Simulation summary

At the r2SCAN+rVV10 level, the (112) BiHgNa surface [Pnma] shows a surface energy of 0.4 J/m². According to r²SCAN, MoCoSrN3 [P2_1/c] (remark: the magnetic order is undecided) has a magnetic moment of 0.0 μB per atom. At the r2SCAN+U+rVV10 level, Rh2GaFeCu2O7 [R3m] (remark: the magnetic order is undecided) shows a largest atomic moment of 3.61 μB and a magnetisation of 0.00 T. At the r²SCAN level, GeRuO4 [Cmmm] shows a calculated least direct gap of 0.44 eV. According to r²SCAN, Co2Cu3Sr2N3 [P4mm] has a magnetic moment of 0.0 μB per atom. According to diffusion Monte Carlo on cohesion (with LDA's fixed nodes), PON (phosphorus oxynitride) [I2_12_12_1] has a cohesive energy by diffusion Monte Carlo of 4.92 eV per atom. At the r2SCAN+U level, VCrLi2O4 [I-4m2] (remark: the magnetic order is undecided) shows a largest atomic moment of 2.41 μB and a magnetisation of 0.00 T. At the r2SCAN+rVV10 level, the (0001) InGeTe surface [R-3m] shows an ionization energy of 5.3 eV. According to r2SCAN+rVV10, Bi2Ag4Mg [R-3m] has a density of 9.65 g/cm³, an energy above competing phases of 106 meV/atom, a cohesive energy of 2.77 eV/atom and a states at Fermi level of 0.23 per eV per atom. At the r²SCAN level, the (110) CsBI4 surface [Pnma] shows a surface energy of 0.1 J/m². According to r²SCAN, GaMn2Ti2C3 [P6_3/mmc] has a calculated band gap of 0.0 eV. According to r2SCAN+U, MnTaO4 [I41md] has a volume of 11 Å³ per atom. According to G₀W₀@HSE06, Cu3CdMnAsO6 [C2] (start: HSE06) has a band gap by G0W0 from HSE06 of 2.37 eV, a least direct gap within one spin by G0W0 from HSE06 of 2.46 eV, a splitting of the conduction edge between the spins by G0W0 from HSE06 of 0.00 eV and a splitting of the valence edge between the spins by G0W0 from HSE06 of 0.00 eV. According to r²SCAN, MnMgBaN2 [P4/nmm] has a bulk modulus of 85 GPa. At the r²SCAN level, GaPdMn [P6_3/mmc] shows a bulk modulus of 131 GPa. According to r2SCAN+rVV10, Bi4Al3Ta3 [C2/m] has a volume of 24 Å³ per atom.